According to r2SCAN+rVV10, carbon at the coincidence interface joining Ir(111) to a graphene bilayer (most stable interstitial site, one solute atom per 0.83 nm², matched at 13:16 surface cells, rotated by 13.9°, graphene strained by -0.5% and -0.5%) (remark: not checked against measurements; an idealized interface, with no sites tried inside the graphene) has an E_seg relative to an interstitial site in bulk Ir (negative if bound) of -2.26 eV.
At the RPBE level, C at the Σ7 symmetric tilt GB with (321) boundary plane and [1̄11] rotation axis in fcc Ir (areal solute density 1/0.83 nm⁻²) (remark: the same calculation in r2SCAN missed its lab check) shows an impurity segregation energy at the preferred site with respect to an interstitial position in bulk Ir (negative = exothermic) of -1.28 eV.
At the RPBE level, H segregant at the N-terminated Ir(111)/WC-type TaN(0001) coincidence interface (one solute per 1.02 nm² of interface, lattice-matched at 16:13 surface cells with a 13.9° twist, mismatch strain of 2.7% and 2.7% taken up by TaN) (remark: not checked against measurements; an idealized interface, with no sites tried inside the TaN) shows an impurity segregation energy at the preferred site with respect to an interstitial position in bulk Ir (negative = exothermic) of -1.08 eV.
According to RPBE, H at the Ir(111)/Ti(0001) coincidence interface (1 solute per 1.02 nm², 16:13 surface unit cell match, twist angle 13.9°, Ti strain 2.7% and 2.7%) (remark: not checked against measurements; an idealized interface, with no sites tried inside the Ti; the interface's composition is only metastable; a lower structure may exist) has an impurity segregation energy at the preferred site with respect to an interstitial position in bulk Ir (negative = exothermic) of -1.69 eV.
At the RPBE level, the B-decorated coherent Ir(111)/Ru(0001) interface (1 solute per 0.77 nm², 1:1 surface unit cell match, twist angle 0°, Ru strain 0.5% and 0.5%) (remark: not checked against measurements; an idealized interface, with no sites tried inside the Ru) shows an impurity segregation energy at the preferred site with respect to an interstitial position in bulk Ir (negative = exothermic) of -0.21 eV.
According to PBEsol, C segregant at the N-terminated Ir(111)/TiN(111) coincidence interface (one solute per 1.02 nm² of interface, lattice-matched at 16:13 surface cells with a 13.9° twist, mismatch strain of 0.8% and 0.8% taken up by TiN) (remark: not checked against measurements; an idealized interface, with no sites tried inside the TiN) has an impurity segregation energy at the preferred site with respect to an interstitial position in bulk Ir (negative = exothermic) of -1.40 eV.
At the PBEsol level, C at the Ir/SiO₂ coincidence phase boundary, (111) plane of Ir against the O-terminated (0001) plane of α-quartz SiO₂ (one solute per 0.83 nm² of interface, lattice-matched at 13:4 surface cells with a 13.9° twist, mismatch strain of -0.4% and -0.4% taken up by SiO₂) (remark: not checked against measurements; an idealized interface, with no sites tried inside the SiO2; the partner has distorted; a lower, rearranged form isn't counted) shows an impurity segregation energy at the preferred site with respect to an interstitial position in bulk Ir (negative = exothermic) of -2.07 eV.